DFT results

When AsSc2Te (P63/mmc, No. 194) ((0001) biaxial strain, ε∥ = -3%, ε⊥ = 0) is calculated with DFT (LDA), the N(E) within ~0.2 eV of EF is 0.479 states/eV per atom, the strain energy Es is 25.18 meV per atom and the average in-plane stress (tensile positive) is -6.554 GPa.
We ran DFT (LDA) on CrB2 (R-3m) (on the lattice of MoB2) and found that its N(E) within ~0.2 eV of EF is 0.547 states/eV per atom.
When Ir3V (Pm-3m, No. 221) is calculated with SCAN, the N(E) within ~0.2 eV of EF is 0.465 states/eV per atom and the mean carrier speed at the Fermi energy is 5.394 10⁵ m/s.
We ran DFT-HSE06 on Al4AsBi2Sb (P2/m, No. 10) (under 2 GPa) and found that its N(E) within ~0.2 eV of EF is 0.365 states/eV per atom.
When PPb (P-3m1, No. 164) is calculated with PBEsol+D3, the N(E) within ~0.2 eV of EF is 0.562 states/eV per atom and the mean carrier speed at the Fermi energy is 7.472 10⁵ m/s.
We ran MS2 on HfTiTaPd (P4mm) and found that its N(E) within ~0.2 eV of EF is 0.856 states/eV per atom and its mean carrier speed at the Fermi energy is 4.032 10⁵ m/s.
When C6Si3Sn (Cm, No. 8) (under 10 GPa) is calculated with DFT-PBEsol, the N(E) within ~0.2 eV of EF is 0.170 states/eV per atom.
We ran OFR2 on GaMg2Zr (I4/mmm, No. 139) (same cell size and shape as ZrIn2Ga) and found that its N(E) within ~0.2 eV of EF is 1.035 states/eV per atom and its mean carrier speed at the Fermi energy is 3.178 10⁵ m/s.
When YPd (Cmcm) is calculated with DFT-PBEsol, the N(E) within ~0.2 eV of EF is 0.658 states/eV per atom.
When NiRh2Ta (P4/mmm, No. 123) is calculated with DFT-PBEsol, the N(E) within ~0.2 eV of EF is 0.842 states/eV per atom, the mean carrier speed at the Fermi energy is 2.737 10⁵ m/s, the isotropic shear modulus μ (Hill approximation) is 136.3 GPa, the Young's modulus E in the Hill approximation is 350.9 GPa, the C11 is 403.4 GPa and the C12 is 196.3 GPa.
When Mo2TaW3 (Cmm2, No. 35) is calculated with DFT-PBEsol, the N(E) within ~0.2 eV of EF is 0.440 states/eV per atom, the isotropic shear modulus μ (Hill approximation) is 129.8 GPa, the Young's modulus E in the Hill approximation is 338.9 GPa, the direction-averaged Drude plasma frequency is 6.926 eV, the mean ρ0 × λ over crystal directions is 8.698 10⁻¹⁶ Ω m² and the Poisson's ratio (Hill) is 0.305.
We ran DFT (LDA) on Hf3ZrSn2 (P-4m2) and found that its N(E) within ~0.2 eV of EF is 0.723 states/eV per atom.
We ran DFT (LDA) on Ag2CuNb (P4/mmm, No. 123) (same cell size and shape as NbRu2Cu) (remark: doubtful: a missing or small moment may come from starting with too little spin, or none) and found that its N(E) within ~0.2 eV of EF is 1.766 states/eV per atom and its mean carrier speed at the Fermi energy is 1.995 10⁵ m/s.
We ran BLYP on NbNiPt2 (Pmmn, No. 59) and found that its N(E) within ~0.2 eV of EF is 0.525 states/eV per atom.
When S2Se2SnW (P-3m1, No. 164) is calculated with vdW-DF2, the N(E) within ~0.2 eV of EF is 0.366 states/eV per atom, the isotropic shear modulus μ (Hill approximation) is 19.34 GPa, the Young's modulus E in the Hill approximation is 49.00 GPa, the C11 is 101.6 GPa, the C12 is 29.16 GPa and the C13 is 16.06 GPa.
We ran r2SCAN-L on MoPd3Ti4 (P4/mmm, No. 123) and found that its N(E) within ~0.2 eV of EF is 1.214 states/eV per atom.
We ran AM05 on InRhTe2 (R-3m) (on the lattice of AuRhTe2) and found that its N(E) within ~0.2 eV of EF is 0.440 states/eV per atom and its mean carrier speed at the Fermi energy is 5.565 10⁵ m/s.
When BaLaTe2 (R-3m, No. 166) ((0001) biaxial strain, ε∥ = +2%, ε⊥ = 0) is calculated with r2SCAN+D3(BJ), the N(E) within ~0.2 eV of EF is 0.539 states/eV per atom, the mean carrier speed at the Fermi energy is 4.986 10⁵ m/s, the strain energy Es is 8.706 meV per atom and the average in-plane stress (tensile positive) is 1.778 GPa.
We ran r2SCAN-L on CrMn2Ga (Fm-3m) (remark: doubtful) and found that its N(E) within ~0.2 eV of EF is 0.953 states/eV per atom, its mean carrier speed at the Fermi energy is 2.445 10⁵ m/s, its degree of spin polarisation around EF is -35.13 % and its maximum site-projected spin moment is 3.344 μB.
When hcp Mg is calculated with DFT-r2SCAN, the N(E) within ~0.2 eV of EF is 0.361 states/eV per atom, the mean carrier speed at the Fermi energy is 9.310 10⁵ m/s, the direction-averaged Drude plasma frequency is 7.350 eV, the ab-plane unscreened plasma frequency is 7.195 eV, the free-carrier plasma energy in the c direction is 7.652 eV and the mean ρ0 × λ over crystal directions is 10.39 10⁻¹⁶ Ω m².
When Ge2Ti2VZr (P-4m2, No. 115) (-1.5% (001) biaxial strain) is calculated with HSEsol, the N(E) within ~0.2 eV of EF is 0.652 states/eV per atom.
We ran DFT-r2SCAN on HgTa5 (P4/mmm, No. 123) (same cell size and shape as Zr5Hg) and found that its N(E) within ~0.2 eV of EF is 1.010 states/eV per atom.
We ran OFR2 on Mn2AlSi (I4mm) and found that its N(E) within ~0.2 eV of EF is 0.580 states/eV per atom and its mean carrier speed at the Fermi energy is 2.091 10⁵ m/s.
When La2NiRh3 (R-3m, No. 166) is calculated with optB86b-vdW, the N(E) within ~0.2 eV of EF is 0.578 states/eV per atom.